{"formula": "orthorhombic GeAsSe (001) covered by tetragonal CaMoO4 (001)", "xc": "r2SCAN+rVV10", "work of separation [J/m²]": 0.332, "shortest distance across [Å]": 3.09, "interface dipole [eV]": 0.210}
{"formula": "matlockite-type NdOCl (001) covered by tetragonal LaOCl (001)", "xc": "r2SCAN+rVV10", "work of separation [J/m²]": 0.748, "shortest distance across [Å]": 3.15, "interface dipole [eV]": -0.203}
{"formula": "hexagonal perovskite Ba5Nb4O15 (0001) covered by trigonal La2O3 (0001)", "xc": "r2SCAN+rVV10", "work of separation [J/m²]": 0.806, "shortest distance across [Å]": 2.47, "interface dipole [eV]": 1.44}
{"formula": "fcc Cu (100) covered by CsCl-type TbMg (100)", "xc": "r2SCAN+rVV10", "work of separation [J/m²]": 2.73, "shortest distance across [Å]": 2.60, "contact potential [eV]": -1.66}
{"formula": "R-3c Al2O3(0001) on P21 Te2O5(10-1)", "xc": "r2SCAN+rVV10", "work of separation [J/m²]": 1.36, "shortest distance across [Å]": 1.80, "interface dipole [eV]": -0.678}
{"formula": "Fm-3m Au(100) on P63mc InN(10-10), fit 2", "xc": "r2SCAN+rVV10", "remark": "this method failed a lab check: work of separation", "work of separation [J/m²]": 1.90}
{"formula": "cubic SrTiO3 (100) covered by tetragonal CaHCl (001)", "xc": "r2SCAN+rVV10", "work of separation [J/m²]": 0.630, "shortest distance across [Å]": 2.66, "interface dipole [eV]": -0.713}
{"formula": "Fm-3m Ag(100) on Pm-3m RuAl(100), fit 3", "xc": "r2SCAN+rVV10", "work of separation [J/m²]": 3.68, "shortest distance across [Å]": 2.83, "contact potential [eV]": -0.0355}
{"formula": "Cmc21 Sr2Nb2O7(010) on F-43m InP(100)", "xc": "r2SCAN+rVV10", "work of separation [J/m²]": 0.643, "shortest distance across [Å]": 2.24, "interface dipole [eV]": -0.643}
{"formula": "trigonal HfS2 (0001) covered by rhombohedral RbPrSe2 (10-14)", "xc": "r2SCAN+rVV10", "work of separation [J/m²]": 0.310, "shortest distance across [Å]": 3.39, "interface dipole [eV]": -0.483}
{"formula": "Re (0001) on SnO2 (110) (rutile structure)", "xc": "r2SCAN+rVV10", "remark": "this method failed a lab check: a work of adhesion's change between two substrates", "work of separation [J/m²]": 1.94, "work of adhesion (at most twice the metal's surface energy) [J/m²]": 1.94, "contact angle [degrees]": 113}
{"formula": "Fm-3m LiCl(100) on P63mc InN(10-10)", "xc": "r2SCAN+rVV10", "work of separation [J/m²]": 0.851, "shortest distance across [Å]": 1.96, "interface dipole [eV]": -0.330}
{"formula": "hexagonal YCuO2 (10-10) covered by monoclinic BiVO4 (010)", "xc": "r2SCAN+rVV10", "work of separation [J/m²]": 1.18, "shortest distance across [Å]": 2.28, "interface dipole [eV]": 1.24}
{"formula": "cubic PbSe (111) covered by D88 Ti5Si3 (0001)", "xc": "r2SCAN+rVV10", "remark": "this method failed a lab check: work of separation", "work of separation [J/m²]": 1.90}
{"formula": "cubic CdTe (110) covered by orthorhombic Ca3GeO (001)", "xc": "r2SCAN+rVV10", "work of separation [J/m²]": 1.21, "shortest distance across [Å]": 2.72, "interface dipole [eV]": -2.02}
{"formula": "chalcopyrite-type ZnSnSb2 (100) covered by cubic KCl (100)", "xc": "r2SCAN+rVV10", "work of separation [J/m²]": 0.115, "shortest distance across [Å]": 3.56, "interface dipole [eV]": -0.152}
{"formula": "cubic ZrO2 (110) covered by 3R-CuCrO2 (1-102)", "xc": "r2SCAN+rVV10", "work of separation [J/m²]": 1.34, "shortest distance across [Å]": 1.89, "interface dipole [eV]": 1.00}
{"formula": "chalcopyrite MgGeP2 (001) covered by B1 MgO (100), coincidence cell 2", "xc": "r2SCAN+rVV10", "work of separation [J/m²]": 0.380, "shortest distance across [Å]": 2.78, "interface dipole [eV]": -0.460}
{"formula": "trigonal Ge2As2Te5 (0001) covered by trigonal La2O3 (0001)", "xc": "r2SCAN+rVV10", "work of separation [J/m²]": 0.436, "shortest distance across [Å]": 3.55, "interface dipole [eV]": -0.158}
{"formula": "cubic NbO (100) covered by cubic HfN (100)", "xc": "r2SCAN+rVV10", "work of separation [J/m²]": 2.48, "shortest distance across [Å]": 2.26, "contact potential [eV]": -0.906}
{"formula": "high-temperature BaSiO3 (001) covered by tetragonal SnO2 (101)", "xc": "r2SCAN+rVV10", "work of separation [J/m²]": 1.35, "shortest distance across [Å]": 2.13, "interface dipole [eV]": 3.23}
{"formula": "fcc Cu (111) covered by cubic LuMg (111)", "xc": "r2SCAN+rVV10", "work of separation [J/m²]": 2.72, "shortest distance across [Å]": 2.45, "contact potential [eV]": -1.94}
{"formula": "P42/mnm ZnF2(100) on R-3 Y6WO12(01-12)", "xc": "r2SCAN+rVV10", "work of separation [J/m²]": 1.63, "shortest distance across [Å]": 1.85, "interface dipole [eV]": 1.82}
{"formula": "t-HfO2 (001) covered by cubic LiCl (100), coincidence cell 2", "xc": "r2SCAN+rVV10", "work of separation [J/m²]": 0.285, "shortest distance across [Å]": 2.04, "interface dipole [eV]": -0.265}
{"formula": "pyrochlore Gd2Ti2O7 (100) covered by cubic BaTe (100)", "xc": "r2SCAN+rVV10", "work of separation [J/m²]": 0.736, "shortest distance across [Å]": 2.41, "interface dipole [eV]": 0.191}
{"formula": "Fm-3m YN(100) on Ia-3 Sc2O3(100)", "xc": "r2SCAN+rVV10", "work of separation [J/m²]": 1.33, "shortest distance across [Å]": 2.06, "interface dipole [eV]": 0.481}
{"formula": "tetragonal KN3 (112) covered by cubic KMgF3 (100)", "xc": "r2SCAN+rVV10", "work of separation [J/m²]": 0.568, "shortest distance across [Å]": 2.19, "interface dipole [eV]": 0.968}
{"formula": "Fm-3m Pt(110) on P4mm BaTiO3(110), fit 2", "xc": "r2SCAN+rVV10", "remark": "this method failed a lab check: work of separation", "work of separation [J/m²]": 1.57}
{"formula": "hexagonal Hf5Si3 (0001) covered by face-centered cubic Ag (111)", "xc": "r2SCAN+rVV10", "work of separation [J/m²]": 2.71, "shortest distance across [Å]": 2.52, "contact potential [eV]": 1.28}
{"formula": "I4/mcm Ta2Si(101) on Fm-3m MgO(100)", "xc": "r2SCAN+rVV10", "remark": "this method failed a lab check: work of separation", "work of separation [J/m²]": 1.27}
{"formula": "orthorhombic YAlO3 (100) covered by pyrochlore-type La2Zr2O7 (110), coincidence cell 2", "xc": "r2SCAN+rVV10", "work of separation [J/m²]": 1.30, "shortest distance across [Å]": 1.98, "interface dipole [eV]": -0.429}
{"formula": "Mo (110) on BeO (10−10) (wurtzite structure)", "xc": "r2SCAN+rVV10", "remark": "this method failed a lab check: a work of adhesion's change between two substrates", "work of separation [J/m²]": 1.13, "work of adhesion (at most twice the metal's surface energy) [J/m²]": 1.13, "contact angle [degrees]": 132}